At the DFT (r2SCAN) level, Be1 Hg1 O4 Si1(101) surface (I-4) (remark: may be polar) shows a specific surface energy of 1.18 J/m².
According to DFT (r2SCAN), Be7 Co4 Si1 Ti3(112) surface (Immm) (NM calculation) has a specific surface energy of 2.62 J/m².
At the DFT (r2SCAN) level, Al1 H1 Pd3 (P4/mbm) shows a bulk modulus B0 of 180 GPa.
At the DFT (r2SCAN) level, Y3Pd4 (R-3) shows a shear modulus of 26 GPa and a modulus of elasticity of 72 GPa.
According to DFT (PBEsol), La1 Pd1 Pt2(10-14) surface (R-3m) has a workfunction of 3.41 eV.
According to DFT (r2SCAN), Ba3 Be2 Si3 Zn1 (P-62m) has a bulk modulus B0 of 50 GPa.
According to DFT (r2SCAN), columbite-type magnesium metavanadate (Pbcn) has a shear modulus of 67 GPa and a modulus of elasticity of 174 GPa.
At the DFT (r2SCAN) level, Cl2 La1 N3 Si2 (R32) shows a volumetric mass density of 3.47 g/cm³, an energy above the convex hull of competing phases of 400 meV/atom and an atomization energy per atom of 5.24 eV/atom.
According to DFT (r2SCAN), B1 S2 Sr1 (C2/m) has a volumetric mass density of 2.94 g/cm³, an energy above the convex hull of competing phases of 135 meV/atom and an atomization energy per atom of 4.84 eV/atom.
According to hybrid DFT (HSE06), MgAlBO4 (Pnma) has a calculated electronic band gap of 8.26 eV.
At the DFT (r2SCAN) level, a neutral O vacancy in HfZrO4 (P21) (O-rich) shows a formation enthalpy of 6.60 eV.
At the r²SCAN+rVV10 level, As2 Cs1 Cu4 (R-3m) shows a magnetic moment of 0.00 μB/atom.